Simulation summary

When GaAlP₂ (Pmc2₁) is calculated with LDA (remark: doubtful: it includes the strain energy of another functional's geometry), the energy of formation is -0.52 eV/atom. We ran PBEsol on Ta2MoRu3Si3 (Amm2) and found that its energy of formation is -0.58 eV/atom. We ran MACE-MPA-0 (machine-learned potential) on HgZnSeTe (R3m) and found that its energy of formation is -0.17 eV/atom. We ran optB88-vdW on InCu7O4 (C2/m) and found that its energy of formation is -0.52 eV/atom. When MgZn₃O₄ (P4/mmm) is calculated with MACE-MPA-0 (machine-learned potential), the energy of formation is -1.78 eV/atom. When Pt₃Se₄Te₂ (P3m1) is calculated with PBE (remark: doubtful: it includes the strain energy of another functional's geometry), the energy of formation is -0.36 eV/atom. When PrCo₂Sn₉ (P6/mmm) is calculated with PBE, the energy of formation is 0.06 eV/atom. When matlockite-type BaFBr (P4/nmm) is calculated with PBE, the energy of formation is -3.18 eV/atom. We ran PW91 on Mg₂CdZnSe₄ (P3m1) (remark: doubtful: it includes the strain energy of another functional's geometry) and found that its energy of formation is -0.97 eV/atom. When CdMg4Se5 (I-4m2) is calculated with PET-OMAD-S (machine-learned potential), the energy of formation is -1.08 eV/atom. When Hf₂N₂O (Cmc2₁) is calculated with PBE+rVV10L, the energy of formation is -2.07 eV/atom. We ran r²SCAN on SnSi₃O₈ (C2/m) (remark: doubtful: it includes the strain energy of another functional's geometry) and found that its energy of formation is -2.55 eV/atom.